SrI2 (space group Pbca) / r²SCAN / enthalpy of formation -1.9 eV/atom [measured: formation enthalpy = -558.1 kJ/mol, or -1.928 eV/atom (298 K)]
orthorhombic Ca$_{2}$CrO$_{4}$(1 0 3) (space group Pbca) / r2SCAN+U / γ$_{surf}$ 1.1 J/m²
monoclinic Ag$_{2}$HgSiSeS$_{3}$ (space group Cm) / r2SCAN+rVV10 / total magnetic moment per atom 0.0 μB/atom
tetragonal Sr$_{5}$Bi$_{3}$O (space group I4/mcm) / r2SCAN+rVV10 / bulk modulus K 35 GPa
cubic ordered Mg$_{0.75}$Zn$_{0.25}$Se(1 1 0) (space group P$\bar{4}$3m) / r²SCAN / γ$_{surf}$ 0.5 J/m²
ZrO2 (space group P42/nmc) / r²SCAN / weighted surface energy of the Wulff shape 1.26 J/m² / fraction of the Wulff shape covered by the predominant {hkl} family 49 % / particle flatness (Wulff model) 1.23 / Wulff shape elongation 1 / sphericity Ψ of the equilibrium particle shape 0.903 / E$_{form}$ (5 nm NP) -3.597 eV/atom [measured: ZrO2 (tetragonal, P42/nmc): mean surface energy = 0.9 J/m² (powder, nanostructure, surface enthalpy, nanocrystalline, area from XRD crystallite size, oxide melt solution calorimetry)]
monoclinic Zr$_{6}$Nb$_{6}$C$_{11}$(1 0 1) (space group C2/m) / r²SCAN / work function φ 3.5 eV
hexagonal WRu$_{3}$ (space group P$\bar{6}$m2) / r²SCAN / average volume per atom 14 A^3/atom
CaPtIn (space group Pnma), (010) surface / r²SCAN (remark: on (010), O next to Ca, H to Pt) / energy of dissociatively adsorbed H$_{2}$O with adjacent fragments, using the r²SCAN functional -1.86 eV
tetragonal AgCu$_{2}$PTe$_{4}$(1 0 2) (space group I$\bar{4}$2m) / r2SCAN+rVV10 / γ$_{surf}$ 0.4 J/m²
cubic In$_{3}$VO$_{6}$ (space group Ia$\bar{3}$) / HSE06 / calculated bandgap energy 2.2 eV
monoclinic Ge$_{2}$SbTe$_{4}$ (space group C2/m), ion: H, by: interstitial, directions: 1 / a learned potential (on structures that it relaxed and DFT didn't) / hydrogen interstitial migration energy along the most favorable pathway (machine-learning potential) 0.19 eV
VCl3·6H2O (space group P21/c) / r2SCAN+rVV10 / volumetric mass density 1.92 g/cc / formation energy with respect to competing phases -30 meV/atom / crystal binding energy relative to isolated atoms 3.68 eV/atom
rock salt BaO (space group Fm$\bar{3}$m) / r²SCAN / average volume per atom 21 A^3/atom
orthorhombic SrTi$_{2}$O$_{5}$ (space group Cmcm) / DD-r2SCANH with spin-orbit coupling / energy by which the lowest direct gap exceeds the band gap with the DD-r2SCANH functional 0.02 eV
orthorhombic BaAu$_{2}$SiSe$_{4}$ (space group I222) / HSE06 / enthalpy of formation -0.9 eV/atom
monoclinic TiTa$_{2}$C$_{2}$ (space group C2/c), Cu interstitial defect (Cu$_{i}$) / r²SCAN / binding energy E$_{b}$ of one inserted Cu atom -2.29 eV / lattice volume expansion due to a single copper interstitial 12.6 Å3 / M$_{tot}$(host cell + one Cu atom) − M$_{tot}$(host cell) 0.00 μ_B
orthorhombic CsCuZrSe$_{3}$ (space group Cmcm), temperature: 300, doping: 20 / r²SCAN / transport effective mass of electrons for n = 10²⁰ cm⁻³ at 300 K 0.74 m₀ / n-type N$_{v}$*K* at 300 K and a carrier density of 10²⁰ cm⁻³ 6.7 / doping-optimized n-type power factor at 300 K for a 10 fs scattering time 23.2 μW/(cm K²) / (S²σ)_max for electron doping along the highest-PF axis (CRTA, τ = 10 fs, T = 300 K) 69.7 μW/(cm K²) / n-type PF_best/PF_worst at 300 K and the optimal doping for the best axis 375.0 / inertial (conductivity) effective mass at 300 K with 10²⁰ holes/cm³ 0.55 m₀
NpPt2In7 (space group I4/mmm) / r²SCAN / volumetric mass density 10.27 g/cc / formation energy with respect to competing phases -19 meV/atom / crystal binding energy relative to isolated atoms 3.80 eV/atom / DOS at the Fermi level 0.31 per eV per atom
orthorhombic Er$_{3}$Sb$_{2}$Se (space group Immm) / r²SCAN / elastic shear modulus 46 GPa / elastic modulus 114 GPa
zinc blende GaN(1 1 0) (space group F$\bar{4}$3m) / RPBE (remark: on (110), O next to Ga, H to N) / RPBE dissociative adsorption energy of H$_{2}$O (adjacent fragments) -1.64 eV
trigonal LuGa$_{32}$Al$_{15}$O$_{72}$ (space group P3) / r²SCAN / volumetric mass density 5.86 g/cc / formation energy with respect to competing phases 34 meV/atom / crystal binding energy relative to isolated atoms 5.42 eV/atom
ZnP2 (space group P41212) / r²SCAN / ε$_{elec}$ from r2SCAN 9.01
tetragonal DyCr$_{4}$Al$_{8}$ (space group I4/mmm) / r2SCAN+rVV10 (remark: 4f moments left out) / largest site-resolved magnetic moment 2.86 μ_B / μ_0M_s 0.00 T / abs((N_↑ − N_↓)/(N_↑ + N_↓)) at E$_{F}$ 0.00 % / energy by which FM order is favored over the best competing order -414 meV per magnetic atom